First-principles data

When the reaction O-[C4H12NSi]* + MoOF4 → O-MoOF3* + [C4H12NSi]F at a full inhibitor layer of bis(dimethylamino)dimethylsilane (bound by SiMe2(NMe2)2 + H* → SiC4H12N* + C2H7N; 1.8 per nm²) on amorphous Al₂O₃ surface with an OH density of 7.2 nm⁻² (1.11 nm² cell) is calculated with r²SCAN+rVV10 (remark: not checked against measurements; from a constrained structure, not a true saddle; one patch of a glass that a learned potential made; other bonds change too; the slab has a lower form), the apparent barrier (transition state vs. separated reactants) is 0.28 eV and the barrier height measured from the adsorbed state is 1.72 eV.
We ran rev-vdW-DF2//r²SCAN+rVV10 on the reaction O-H* + Ru(tmm)(CO)3 → O-Ru(CO)3(tmm·H)* (Ru(tmm)(CO)3 = tricarbonyl(trimethylenemethane)ruthenium) at a full inhibitor layer of tris(dimethylamino)(methyl)silane (bound by SiMe(NMe2)3 + H* → SiC5H15N2* + C2H7N; 1.4 per nm²) on amorphous SiO₂ surface with an OH density of 4.1 nm⁻² (1.45 nm² cell) (remark: not checked against measurements; from a constrained structure, not a true saddle; one patch of a glass that a learned potential made; the slab has a lower form) and found that its apparent barrier (transition state vs. separated reactants) is 0.92 eV, its barrier height measured from the adsorbed state is 1.52 eV and its ΔE_TS = E_TS(with inhibitor) − E_TS(without inhibitor), best site on each surface is 0.69 eV.
We ran optB88-vdW//r²SCAN+rVV10 on the reaction N-H* + RuO4 → N-RuO3(OH)* on (0001)-oriented β-Si₃N₄ surface exposing 6.0 Si-H sites/nm² and 6.0 NH sites/nm² (1.50 nm² cell) (remark: r2SCAN+rVV10 missed its lab check on barriers) and found that its apparent barrier (transition state vs. separated reactants) is 1.10 eV.
When the reaction TiCl4 → TiCl3* + Cl* at a full inhibitor layer of bis(dimethylamino)dimethylsilane (bound by SiMe2(NMe2)2 → SiC6H17N2* + ½ H2; 1.9 per nm²) on bare Ru(0001) (1.57 nm² cell) is calculated with r²SCAN+rVV10 (remark: not checked against measurements; the inhibitors move aside, over an unknown barrier; the top may be a constrained point on the way into the layer), the apparent barrier (transition state vs. separated reactants) is -0.97 eV and the ΔE_TS = E_TS(with inhibitor) − E_TS(without inhibitor), best site on each surface is 2.36 eV.